post-perovskite calcium stannate by HSE06 => formation energy -2.26 eV per atom
trigonal Cu2Ga3 (P-3m1, trigonal), +2.25% uniaxial strain along [0001] by optB88-vdW (remark: without LO-TO splitting) => highest zone-center phonon frequency 213 cm⁻¹
MnZrO3 (R-3) by PET-OMat-S (machine-learned potential) => volume 12.7 Å³ per atom
cubic TiNi2In (Fm-3m, cubic) by PET-OMat-S (machine-learned potential) (remark: without LO-TO splitting) => highest zone-center phonon frequency 215 cm⁻¹